DFT results

r2SCAN+rVV10 predicts that AlN with 8.33% of anion sites occupied by P, in the layered hexagonal form held flat (no external stress, supercell composition Al$_{48}$P$_4$N$_{44}$) has an ECN of Al of 4.2, an average first-shell bond length of Al of 1.961 Å, an ECN of N of 4.2, an average first-shell bond length of N of 1.948 Å, an ECN of P of 5.0 and an average first-shell bond length of P of 2.202 Å.
r2SCAN+rVV10 gives AlN in the flat-layer P6_3/mmc-type hexagonal structure (planarity imposed), with Mg on 8.33% and Si on 8.33% of cation sites (epitaxially strained to the (0001) plane of the wurtzite phase at -3% biaxial strain, single Al$_{40}$Mg$_4$Si$_4$N$_{48}$ SQS) an ECN of Al of 3.2, an average first-shell bond length of Al of 1.763 Å, an ECN of Mg of 3.5, an average first-shell bond length of Mg of 1.879 Å, an ECN of Si of 3.2 and an average first-shell bond length of Si of 1.668 Å.
r2SCAN+rVV10 predicts that rock salt AlN with Si on 4.17% of the cation sites and C on 4.17% of the anion sites (stress-free, one quasi-random Al46Si2C2N46 cell) has an ECN of Al of 6.0, an average first-shell bond length of Al of 2.020 Å, an ECN of Si of 5.9, an average first-shell bond length of Si of 1.956 Å, an ECN of C of 5.9 and an average first-shell bond length of C of 1.986 Å.
r2SCAN+rVV10 gives AlN in the flat-layer P6_3/mmc-type hexagonal structure (planarity imposed), with Zn on 16.7% and Ti on 16.7% of cation sites (epitaxially strained to the (0001) plane of the wurtzite phase at +3% biaxial strain, single Al$_{32}$Zn$_8$Ti$_8$N$_{48}$ SQS) an ECN of Al of 4.1, an average first-shell bond length of Al of 1.901 Å, an ECN of Zn of 4.1, an average first-shell bond length of Zn of 2.012 Å, an ECN of Ti of 4.3 and an average first-shell bond length of Ti of 1.946 Å.
r2SCAN+rVV10 predicts that the tetragonal (P42/nmc) phase of Hf$_{0.5}$Zr$_{0.5}$O$_2$ with cation-site Al on 6.25% of cation sites and anion-site Cl on 3.12% of anion sites (unstressed, disorder represented by a single Hf$_{15}$Zr$_{15}$Al$_2$O$_{62}$Cl$_2$ quasirandom cell) has an ECN of Al of 4.0, an average first-shell bond length of Al of 1.803 Å, an ECN of Hf of 6.2, an average first-shell bond length of Hf of 2.126 Å, an ECN of Zr of 6.4 and an average first-shell bond length of Zr of 2.142 Å.
r2SCAN+rVV10 gives layered hexagonal phase of AlN with an yttrium cation fraction of 8.33%, constrained to stay flat (epitaxially strained to the (0001) plane of the wurtzite phase at 0% biaxial strain, single Al$_{44}$Y$_4$N$_{48}$ SQS) an ECN of Al of 3.5, an average first-shell bond length of Al of 1.831 Å, an ECN of Y of 4.4, an average first-shell bond length of Y of 2.144 Å, an ECN of N of 3.3 and an average first-shell bond length of N of 1.836 Å.
r2SCAN+rVV10 gives AlN in the flat-layer P6_3/mmc-type hexagonal structure (planarity imposed), with Li on 2.08% and Hf on 4.17% of cation sites (unstressed, disorder represented by a single Al$_{45}$Hf$_2$LiN$_{48}$ quasirandom cell) an ECN of Al of 4.6, an average first-shell bond length of Al of 1.947 Å, an ECN of Hf of 4.9, an average first-shell bond length of Hf of 2.066 Å, an ECN of Li of 4.8 and an average first-shell bond length of Li of 2.076 Å.